At the r2SCAN+rVV10 level, the reaction SiH4 → SiH3* + H* (opening one of the surface's Si-O bonds) on dried a-SiO2 with strained, exposed Si sites and 1.4 free OH/nm² (surface cell area 1.45 nm²) (remark: this method missed its lab check on barriers; one patch of a glass that a learned potential made; the slab has a lower form) shows a transition-state energy relative to the adsorbed state of 0.34 eV and an apparent barrier (transition state vs. separated reactants) of 0.04 eV.

According to r2SCAN+rVV10, the reaction Cl* + H* → HCl(g) (recombinative desorption) at a threefold atom at the trench's edge and the dimer atom that it bears (Ga-Cl and As-H) on otherwise clean GaAs(001)-β2(2×4) (2.55 nm² cell) (remark: this method missed its lab check on barriers) has a forward activation energy of 1.27 eV, an Ea,rev (from adsorbed products) of 0.17 eV and an Ea,overall incl. desorption (largest energy increase from any state to a later one) of 1.43 eV.

According to optB88-vdW//r2SCAN+rVV10, the reaction N-H* + WOCl4 → N-WCl4(OH)* on amorphous Si3N4 with surface densities of 4.3 NH2 and 4.3 NH per nm² (surface cell area 1.16 nm²) (remark: r2SCAN+rVV10 missed its lab check on barriers; includes a surface proton's move; its edge-sharing tetrahedra may be unusually reactive; one patch of a glass that a learned potential made; other bonds change too; the slab has a lower form) has a transition-state energy relative to the adsorbed state of 1.36 eV.

According to HSE06-D3(BJ)//r2SCAN+rVV10, the etch step (*Si)GeH(OH)2 + H2O(g) → *SiH + GeH(OH)3(g) (H2O breaking the last Ge-Si back bond) on mono-H-terminated Si(111), one H per top-layer Si (1.15 nm² supercell) (remark: r2SCAN+rVV10 missed its lab check on barriers) has an intrinsic barrier from the adsorbed state of 1.76 eV, an energy of the transition state relative to the isolated reactants of 1.38 eV and a reverse activation barrier relative to the adsorbed products of 1.35 eV.

According to rev-vdW-DF2//r2SCAN+rVV10, the reaction H2Se(g) → SeH* + H* (dissociative adsorption) at the two atoms of one dimer (bare Ge and bare Ge) on otherwise H-saturated Ge(001)(2×1) (2.56 nm² supercell) (remark: r2SCAN+rVV10 missed its lab check on barriers) has a forward reaction barrier from the adsorbed state of 0.13 eV, an apparent activation energy (TS relative to the separated reactants) of -0.51 eV and an energy barrier of the reverse step of 1.18 eV.

According to HSE06-D3(BJ)//r2SCAN+rVV10, the reaction O-H* + Mo(PhEt)2 → O-Mo(PhEt)(PhEt·H)* (Mo(PhEt)2 = bis(ethylbenzene)molybdenum) on amorphous TiO2 with 4.1 OH per nm² (1.46 nm² cell) (remark: r2SCAN+rVV10 missed its lab check on barriers; a lower path may exist; a spin crossing wasn't calculated; a structure isn't fully relaxed; an electron probably moves on adsorption; its electronic state is in doubt; one patch of a glass that a learned potential made; the adsorbed molecule is an ion; the path was followed in a higher electronic state) has a transition-state energy relative to the adsorbed state of 2.00 eV.

At the PBE0-D3(BJ) on r2SCAN+rVV10 geometries level, the reaction Mg-O + H2O → Mg-OH + H-O of one molecule with one Mg-O bond in amorphous MgAl2O4 (at one 2.14 Å bond picked for a low product, with the attacked Mg bonded to 5 O, and the leaving O to 2 Al and 2 Mg at angles of 106°, 116° and 130° to the bond) (remark: barely checked against measurements; a learned potential made the glass; other bonds change too; probably about 0.2 eV too low, to judge by coupled cluster on molecules; the search is unsure in glasses with a metal) shows an activation barrier ΔE‡ referenced to the molecule's most stable precursor state at the bond of 0.48 eV.

At the HSE06-D3(BJ)//r2SCAN+rVV10 level, the reaction SiH3Cl(g) → SiH2Cl* + H* (dissociative adsorption; SiH2Cl goes to the Ge atom and H to the Si atom) at neighbouring atoms of two dimers in one row (bare Si and bare Ge) on bare Si(001)-2×1 surface (2.36 nm² supercell) (remark: r2SCAN+rVV10 missed its lab check on barriers; a state with two lone dangling bonds may have a lower, spin-polarized form) shows a forward reaction barrier from the adsorbed state of 0.56 eV, an apparent activation energy (TS relative to the separated reactants) of -0.05 eV, an energy barrier of the reverse step of 1.82 eV and an overall reaction barrier, maximum energy rise from any state to a subsequent state of 0.56 eV.

According to ωB97M-V//r2SCAN+rVV10, the ligand transfer F* + Zn(C2H5)2 → C2H5* + ZnF(C2H5), which hands C2H5 to a top Hf atom (originally bonded to 5 F and 3 O) on fluorinated (-111)-oriented slab of monoclinic HfO2 with 18.3 × 10¹⁴ fluorine atoms per cm² (1.31 nm² supercell) (remark: r2SCAN+rVV10 missed its lab check on barriers; a higher saddle may lie on the way; the starting site has a lower form; the surface is metastable, as it has a lower form) has an intrinsic barrier from the adsorbed state of 0.27 eV, an energy of the transition state relative to the isolated reactants of -0.32 eV, a reverse activation barrier relative to the adsorbed products of 0.21 eV and an Ea,overall (largest rise from any state to a later one, incl. desorption) of 1.65 eV.

According to HSE06-D3(BJ)//r2SCAN+rVV10, the ligand transfer F* + Hhfac → hfac* + HF, which hands hfac to a top Al atom (originally bonded to 2 O and 2 F) on a-Al2O3 surface, F surface density 7.2 nm⁻² (1.11 nm² supercell) (remark: r2SCAN+rVV10 missed its lab check on barriers; a lower path may exist; one patch of a glass that a learned potential made; the barrier may be largely the molecule's release from another site; the surface is metastable, as it has a lower form) has an intrinsic barrier from the adsorbed state of 1.22 eV, an energy of the transition state relative to the isolated reactants of -0.05 eV and a reverse activation barrier relative to the adsorbed products of 0.49 eV.

At the rev-vdW-DF2//r2SCAN+rVV10 level, the reaction H* + H* → H2(g) (recombinative desorption) at the two atoms of one dimer (Si-H and Si-H) on otherwise clean Si(001)-2×1 with one Ga atom replacing the atom at the nearest equivalent top site not bonded to the site (2.36 nm² supercell) (remark: r2SCAN+rVV10 missed its lab check on barriers) shows a forward activation energy of 2.40 eV and an Ea,rev (from adsorbed products) of 0.63 eV.